Within r2SCAN meta-GGA, MgFe2Rh4Al (space group P4/mmm) is found to have a principal EFG component V$_{zz}$ at the Al site of 0.01 ×10²¹ V/m². Ag$_5$RhBr$_{12}$ (space group C2/m, No. 12) was studied in r2SCAN+rVV10, where its mean Ag Bader volume equals 18.1 Å³, its mean Rh Bader volume equals 14.4 Å³ and its mean Br Bader volume equals 30.7 Å³. BaEuMgSb$_2$ (space group Cmc2$_1$, No. 36) was studied in r2SCAN+rVV10, where its volume per atom equals 34.0 Å³ per atom. NiIr2Ga3 (space group P-3m1) was studied in r2SCAN meta-GGA, where its volume per atom equals 13.4 Å³ per atom. CsCl-type ErCd was studied in r2SCAN meta-GGA, where its Er 5d electron count per atom (filled states) equals 2.4, its mean energy of the filled erbium 5d states measured from the Fermi level equals -1.76 eV, its Cd 4d electron count per atom (filled states) equals 9.9 and its mean energy of the filled cadmium 4d states measured from the Fermi level equals -9.01 eV. Within r2SCAN meta-GGA, Hf$_3$NiZn$_2$Al$_3$ (space group P-62m, No. 189) is found to have a plasma frequency of 3.04 eV, a root-mean-square Fermi velocity of 4.27 ×10⁵ m/s, a ρ$_0$ × λ of 23.3 ×10⁻¹⁶ Ω m², a lowest plasma frequency ω$_p$ of 2.98 eV, an ω$_p$,max of 3.07 eV and a resistivity × MFP along the best axis of 23.2 ×10⁻¹⁶ Ω m². Within r2SCAN + spin-orbit coupling, C$_6$H$_9$N$_3$OS (space group P2$_1$/c, No. 14) is found to have a valence-band spin-splitting energy of 0.00 meV, a k-linear spin-splitting coefficient of the valence band of 0.00 eV Å, a spin splitting of the conduction band of 0.00 meV and a spin-splitting strength α in the conduction band of 0.00 eV Å. Within r2SCAN + spin-orbit coupling, MnCu$_6$Au$_5$ (space group Immm, No. 71) is found to have a magnetocrystalline anisotropy coefficient of 1.15 MJ/m³, a magnetocrystalline anisotropy energy of 1.2 meV per magnetic atom, an anisotropy field of 9.9 T, a hardness parameter κ of 4.12, an upper limit of the energy product of 17 kJ/m³ and a total spin magnetisation (μ₀M_spin) of 0.29 T. Within r2SCAN meta-GGA, Y$_2$NiIr$_4$Ge$_3$ (space group P-4m2, No. 115) is found to have a calculated VBM–CBM gap of 0.00 eV. Mo2Rh3Ir3 (space group Amm2) was studied in r2SCAN meta-GGA, where its mean Mo Bader volume equals 12.0 Å³, its mean Rh Bader volume equals 14.1 Å³ and its mean Ir Bader volume equals 15.7 Å³. La$_2$HTe$_2$F (space group P-6m2, No. 187) was studied in r2SCAN meta-GGA, where its volume per atom equals 23.7 Å³ per atom. rubidium calcium tantalate (space group P4/mmm, No. 123) was studied in r2SCAN meta-GGA, where its calculated smallest direct gap equals 3.09 eV and its calculated E$_g$^SOC equals 2.71 eV.